First-principles data

Within r²SCAN+rVV10, the etch step *Ni + *F → NiF(g) (the Ni is an adatom, and takes F from the terrace) on F-covered NiAl(110) (1.1 F/nm² on the terrace) (surface area of 0.92 nm² per cell) is found to have a transition-state Bader charge of the reacting Ni atom of -0.23 e and a transition-state Bader charge of the reacting F atom of -0.90 e.